At the HSE06@PBE level, the (001) facet of CsGaS₂-mC16 (5.5 Å thick) shows a theoretical smallest direct gap of 3.914 eV.
According to SevenNet-l3i5 (machine-learned potential), Na₂BrCl (space group P4/mmm) has a shear modulus (Hill average) of 11.62 GPa, a Young's modulus (Hill average) of 29.44 GPa, an energy of mixing from NaBr and NaCl in the Fm-3m structure of 11.38 meV/atom, a Poisson's ratio (Hill average) of 0.266, a longitudinal speed of sound in a polycrystal of 3.717 km/s and a transverse speed of sound in a polycrystal of 2.098 km/s.
At the PET-MAD-S 1.6 (machine-learned potential) level, NbMoGe₄ (space group Pmc2₁) shows an energy of formation of -0.23 eV per atom.
According to DFT-r2SCAN, O3-NaTiO₂ (space group R-3m) has a density of states within about 0.4 eV of the Fermi level of 0.323 states/eV per atom, a spin polarisation near the Fermi level of 77.95 % and a largest spin moment on one atom of 0.872 μB.
According to PET-OMAD-S (machine-learned potential), Sn_Sc in ScCu₂InO₄ (space group P-3m1) (site fraction 1/4) has a substitution energy of 5.97 eV.
At the vdW-DF level, the (0001) facet of β-Si₃N₄ (space group P6₃/m) (7.3 Å thick) shows an electron affinity of 3.97 eV. In the lab, Si3N4 (amorphous) shows an electron affinity of 2.1 eV.
At the HSE06@PBE level, Na2AgSb (space group Cmcm) shows a theoretical band gap of 1.07 eV.
At the DFT-PBEsol level, the (001) facet of B20 RhSn (7.7 Å thick) shows a work function of 4.51 eV.